1. tetragonal Na2HgO2 (#139), pressure: 5 GPa: PBEsol relative volume change -8.564 %
2. rutile-type osmium dioxide, pressure: 15 GPa: PBEsol relative volume change -4.397 %
3. trigonal MgBe2N2 (#164), pressure: 4.5 GPa: PBEsol relative volume change -2.218 %
4. delafossite CuAlO2 (R-3m), at 8 GPa: PBEsol relative volume change -4.147 %
5. rhombohedral sodium yttrium sulfide (NaYS2) (#166), pressure: 1 GPa: PBEsol relative volume change -1.983 %
6. AlB2-type molybdenum diboride, pressure: 15 GPa: PBEsol relative volume change -4.210 %
7. ZrO2 (P42/nmc), at 2.5 GPa: PBEsol relative volume change -1.298 %
8. alpha-zirconium, pressure: 4 GPa: PBEsol relative volume change -3.802 %
9. LaCu2 (P6/mmm), at 2.5 GPa: PBEsol relative volume change -3.180 %
10. magnesite (MgCO3) (R-3c), at 3 GPa: PBEsol relative volume change -2.548 %
11. hexagonal molybdenum phosphide, pressure: 6 GPa: PBEsol relative volume change -2.409 %
12. tetragonal platinum(II) sulfide (PtS) (#131), pressure: 2.5 GPa: PBEsol relative volume change -1.718 %
13. L10 PtZn, pressure: 7.5 GPa: PBEsol relative volume change -3.341 %
14. rhombohedral sodium azide, pressure: 2.5 GPa: r2SCAN relative volume change -7.584 %
15. hexagonal PtSn, pressure: 6 GPa: PBEsol relative volume change -3.659 %
16. tetragonal niobium phosphide (NbP) (#109), pressure: 12 GPa: PBEsol relative volume change -5.237 %
17. tetragonal tantalum phosphide (TaP) (#109), pressure: 8 GPa: PBEsol relative volume change -3.341 %
18. rhombohedral ScInN2 (#160), pressure: 5 GPa: PBEsol relative volume change -3.243 %
19. hexagonal close-packed ruthenium, pressure: 1.5 GPa: PBEsol relative volume change -0.426 %
20. rutile tin dioxide, pressure: 8 GPa: PBEsol relative volume change -3.804 %
21. hexagonal lanthanum oxide, pressure: 10 GPa: PBEsol relative volume change -7.208 %
22. tetragonal KNa2CuO2 (#107), pressure: 8 GPa: r2SCAN relative volume change -14.85 %
23. GaAlSb2 (P-4m2), at 6 GPa: PBEsol relative volume change -8.775 %
24. HfSiC2 (P3m1), at 4 GPa: PBEsol relative volume change -2.196 %